Calculated properties

When Cd₂SiO₄ (space group #62) is calculated with r2SCAN+rVV10, the magnetic moment is 0.0 μB per atom. When the (112) surface of V4W3 (space group I4/mmm) is calculated with DFT (r2SCAN), the work function is 4.6 eV. We ran r2SCANh on HgZn₇Te₈O₃₂ (space group #5) and found that its volume is 11 Å³ per atom. We ran r2SCAN, harmonic on orthorhombic Ca₂Si and found that its lowest optical phonon at Γ (negative if imaginary) by r2SCAN is 94 cm⁻¹, its highest phonon at Γ without the LO shift by r2SCAN is 270 cm⁻¹, its lowest phonon among the waves that double the cell (negative if imaginary) by r2SCAN is 55 cm⁻¹, its most imaginary phonon (negative, or 0 if there is none) by r2SCAN is 0 cm⁻¹, its top of the phonon spectrum by r2SCAN is 303 cm⁻¹ and its mean phonon frequency by r2SCAN is 172 cm⁻¹. We ran RPBE on TaOsB (3 1 1) (space group #51) and found that its adsorption energy of H by RPBE is -0.85 eV, its adsorption energy of N by RPBE is -1.51 eV and its adsorption energy of H less that of N by RPBE is 0.66 eV. When Hf₆In₂N (02-21) (space group #164) is calculated with DFT (r2SCAN), the surface energy is 1.7 J/m². We ran r2SCAN+rVV10 on FeSn16(BF4)7F28 (space group Cm) (remark: the magnetic order is undecided) and found that its magnetic moment is 0.1 μB per atom. When the (110) surface of B2 FeCo (space group Pm-3m) (slab: large) is calculated with BEEF-vdW, on RPBE's structures, the adsorption energy of H by BEEF-vdW is -0.40 eV, the adsorption energy of Cl by BEEF-vdW is -1.57 eV and the adsorption energy of H less that of Cl by BEEF-vdW is 1.17 eV. When CeBi₂O₄Se (space group #123) is calculated with r2SCAN+rVV10, the formation energy is -2.1 eV per atom. We ran DFT (r2SCAN) on Al₃₂PN₃₁ (space group #215) and found that its magnetic moment is 0.0 μB per atom. When Eu₄In₂N (1 1 2) (space group #141) is calculated with DFT (r2SCAN), the surface energy is 0.7 J/m². We ran r2SCAN+rVV10 on AuSn₂ (space group #205) and found that its calculated band gap is 0.0 eV. In experiments on AuSn2 (Pbca), the band gap is 0 eV (a metal, no gap).